{"formula": "GaN", "case": "Fe-F pair (Fe_Ga–F_N), charge +1, spin 2, about Cs symmetry, nucleus: Ga with 4 N at 1.92 to 1.96 Å, 3.21 Å from the atom with the most spin, mean of 2 alike", "xc": "r²SCAN on HSE06 geometries", "remark": "the isotropic part lacks core polarization; in a test radical the isotropic part was over 25% off the all-electron value", "isotropic ⁶⁹Ga hyperfine coupling a [MHz]": 14.7, "axial ⁶⁹Ga hyperfine coupling b (A∥ = a + 2b) [MHz]": 1.24}